Calculated properties

| compound | symmetry | case | theory | result |
|---|---|---|---|---|
| Au4In5Sn3 | Fmm2 | neutral In vacancy (site 1 of 3), 24-atom cell | HSE06 | mean density of states in a window of roughly ±0.4 eV centred on E$_F$ 0.315 states/eV per atom |
| Co4InO8 | F-43m | Ir substituting for Co, 1 in 8 | r²SCAN | mean density of states in a window of roughly ±0.4 eV centred on E$_F$ 0.649 states/eV per atom; degree of spin polarisation around E$_F$ -34.99 %; net spin magnetic moment per cell 1.996 Bohr magnetons; maximum site-projected spin moment 0.483 Bohr magnetons |
| tetragonal Ni$_4$IrLa$_2$Sb$_3$ | No. 115 | $\mathrm{V_{Ni}}^{0}$ (site 1 of 3), supercell of 30 atoms | PBEsol | mean density of states in a window of roughly ±0.4 eV centred on E$_F$ 0.892 states/eV per atom |
| cubic SnAuSb | No. 198 | $\mathrm{Se_{Sb}}$, substitution level 1/8 | HSE06 | mean density of states in a window of roughly ±0.4 eV centred on E$_F$ 0.296 states/eV per atom |
| Hf3Te2 | I4/mmm | Cu substituting for Hf (13-fold site), 1 in 15 | vdW-DF3-opt2 | mean density of states in a window of roughly ±0.4 eV centred on E$_F$ 0.619 states/eV per atom |
| monoclinic TiTa$_2$O$_6$ | No. 12 | $\mathrm{N_{O}}$ (site 4 of 5), 8.33% N substitution | mBEEF | mean density of states in a window of roughly ±0.4 eV centred on E$_F$ 0.270 states/eV per atom; degree of spin polarisation around E$_F$ 58.58 %; net spin magnetic moment per cell 2.984 Bohr magnetons; maximum site-projected spin moment 0.979 Bohr magnetons |
| hexagonal dipalladium silicide | No. 189 | $\mathrm{Al_{Pd}}$ (11-fold site), 5.56% Al substitution | HISS | mean density of states in a window of roughly ±0.4 eV centred on E$_F$ 0.148 states/eV per atom |
| rhombohedral PtSrBaGe | No. 160 | - | r²SCAN | mean density of states in a window of roughly ±0.4 eV centred on E$_F$ 0.727 states/eV per atom |